formula & symmetry & case & theory & remark & log₁₀ K$_{eq}$ for the pairing reaction X + Y ⇌ XY at 100 °C (dilute limit, concentrations normalized per host atom) & log₁₀ K$_{eq}$ for the pairing reaction X + Y ⇌ XY at 400 °C (dilute limit, concentrations normalized per host atom) \\
\hline
Cu & Fm-3m & Ta-H pair (Ta on Cu's site and interstitial H), 108-site supercell & PBEsol on rescaled r²SCAN geometries & not checked against measurements; only an order of magnitude, with no vibrational entropy & 1.8 & 1.7 \\
Al & No. 225 & pair formed by an off-center S_Al substitutional defect and an interstitial N atom, 108-atom host supercell & RPBE on rescaled r²SCAN geometries & not checked against measurements; takes r2SCAN's k-mesh correction, which is too large for this functional; may include binding to the vacancy beside S; only an order of magnitude, with no vibrational entropy & 5.4 & 3.1 \\